Crystal; Case; Method; Remark; Change in defect formation energy at -2% biaxial strain in the (001) plane for charge state 0 [meV]
A-type La2O3; defect pair of a Zr dopant on a La site and a F dopant on an O site, in its lowest form at each charge; hybrid DFT (HSE06); "it may have changed its form; not checked against measurements"; 12